DFT results

Calculations on orthorhombic MoSiO₅ (space group P2₁2₁2₁) with r²SCAN+U+rVV10 yield a magnetization M of 0.00 μ_B/atom. With r²SCAN, we obtain for Gd3Lu4ScH8O8 (space group P-4) (remark: the magnetic order is undecided) a magnetization M of 0.29 μ_B/atom.